At the TM level, a neutral Ag-on-In antisite (next to 3 Ag and 6 In) in Au3Ag3In2 in P3m1, no. 156 (calculated in a cell of 32 atoms) shows a density of states N(E) averaged over approximately E_F ± 0.4 eV of 0.313 states/eV per atom.
According to DFT-LDA, Br replacing Se (site 1 of 3) in ordered Sc2S0.5Se2.5 in C2/m, no. 12 (site fraction 1/15) has a density of states N(E) averaged over approximately E_F ± 0.4 eV of 0.095 states/eV per atom.
At the optB88-vdW level, In7N3P3As in Cm shows a density of states N(E) averaged over approximately E_F ± 0.4 eV of 0.045 states/eV per atom.
According to HSE06 hybrid DFT, a neutral Ge monovacancy (site 13 of 14) in SnGe14C in P3m1, no. 156 (calculated in a cell of 48 atoms) has a density of states N(E) averaged over approximately E_F ± 0.4 eV of 0.170 states/eV per atom.